Simulation summary

Formula, Symmetry, System, Functional, Result
orthorhombic PtTa, No. 38, lattice fixed to that of MoPt, r²SCAN, nearest-neighbor distance averaged over all atoms 2.687 Å; average Ta-site bond length (12 nearest neighbors) 2.790 Å
tetragonal Ni2ZrSi2, No. 139, uniaxial strain ε = -0.75% along [001], PBEsol+DMFT, largest persistent d-electron local moment in the paramagnet 0.052 μ_B; largest unscreened (instantaneous) d-shell local moment 0.965 μ_B; quasiparticle mass enhancement factor m*/m_b 1.139